Simulation summary

| Compound | System | Functional | Remark | Result |
|---|---|---|---|---|
| CH3CH(ads) → CH3(ads) + CH(ads) on TaSi2(10-12) with Si termination | - | optB88-vdW//rev-vdW-DF2 | not checked against measurements | ΔrE for separately adsorbed species -0.43 eV |
| reaction chain-C6* → CCCC* + C2* on Ni-terminated δ-Ni2Si(100) (axes b < a < c) | chain-C6: a chain of bare carbon atoms | r2SCAN+rVV10//rev-vdW-DF2 | not checked against measurements | ΔrE for separately adsorbed species 0.25 eV |
| CH2C(CH)C(CH2)O* + O* -> CH2C(C)C(CH2)O* + OH* on Ru (10-11) | - | optB88-vdW//rev-vdW-DF2 | not checked against measurements | ΔrE for separately adsorbed species 0.19 eV |
| the reaction MoO2(acac)2* + O* → MoO2(CH3C(O)CC(CH3)O)(acac)* + OH* on Mo(110) | acac: acetylacetonate | r2SCAN+rVV10//rev-vdW-DF2 | this method puts whole depositions too far uphill; close to its periodic image, so may depend on the cell's size | ΔrE for separately adsorbed species -0.19 eV |
| adsorbate-free amorphous HfO2 | reaction MoO2Cl2 → MoO2Cl* + Cl* at a full inhibitor layer of butanethiol (bound by BuSH → C4H9S* + H*; 0.8 per nm²), cell footprint 1.19 nm² | HSE06-D3(BJ)//r2SCAN+rVV10 | not checked against measurements; one patch of a glass that a learned potential made | ΔE_rxn (separated reactants → adsorbed products) -2.60 eV |
| dissociation of adsorbed CHCHO into adsorbed CHCO and H on Rh(211) | - | optB88-vdW//rev-vdW-DF2 | not checked against measurements | ΔrE for separately adsorbed species -0.46 eV |
| reaction of Al(CH3CH(CH2)CH3)2* with TaI5* to form Al(CH3CH(CH2)CH3)2I* and TaI4* on Al-terminated Al3Ta(110) | - | optB88-vdW//rev-vdW-DF2 | this method puts whole depositions too far uphill | ΔrE for separately adsorbed species -1.37 eV |
| *Mo(HBr)N → *MoN + *HBr on β-Mo2N(001) (Mo/N-terminated) | - | r2SCAN+rVV10//rev-vdW-DF2 | this method puts whole depositions too far uphill | ΔrE for separately adsorbed species 0.30 eV |
| Cu(100) with 1.0 F/nm² on the terrace | etch step *Cu + *F → CuF(g) (the Cu is an adatom, and takes F from the terrace), simulation cell with a 1.01 nm² cross-section parallel to the surface | RPBE//r2SCAN+rVV10 | not checked against measurements | ΔEr for forming the separated products 2.03 eV; reaction energy with the products still adsorbed 0.02 eV; product desorption energy 2.01 eV |
| bare WC(0001), ending in W | reaction H2 → H* + H*, 0.88 nm² cell | optB88-vdW//r2SCAN+rVV10 | not checked against measurements | reaction energy from the separated reactants to the adsorbed products, with the surface annealed -1.91 eV |
| H-terminated Si0.5Ge0.5(100)-(2×1) (one H per dimer atom) | reaction Ge-H* + SiHCl3 → Ge-SiHCl2* + HCl, cell footprint 1.22 nm² | ωB97M-V//r2SCAN+rVV10 | not checked against measurements; one random arrangement of the alloy; other bonds change too | ΔE_rxn (separated reactants → adsorbed products) 0.19 eV; reaction energy from the separated reactants to the separated products 0.39 eV; desorption energy of the gaseous by-product 0.20 eV |
| *CH3CH(CH3)NCHCHNC(CH3)CH3 → *CH3CH(CH3)NCHCHNC(CH2)CH3 + *H on the Ni/Si-terminated NiSi(111) facet | - | optB88-vdW//rev-vdW-DF2 | not checked against measurements; the surface itself rearranges | ΔrE for separately adsorbed species -0.93 eV |